DFT results

transition-state theory on RPBE with PBEsol's prefactor predicts that an isolated Rh adatom at an Ni-alloyed A-type step edge on Rh(111) (Ni in alternate edge sites) (remark: the same calculation in r2SCAN+rVV10 missed its lab check on barriers; the slab's magnetism may be an artefact; the added element's arrangement is assumed) has a rate per path of hopping along the step's foot (25 °C) of 0.98 s⁻¹, a rate per path of hopping along the step's foot (100 °C) of 360 s⁻¹, a rate per path of hopping along the step's foot (250 °C) of 300000 s⁻¹ and a rate per path of hopping along the step's foot (400 °C) of 1.3e+07 s⁻¹.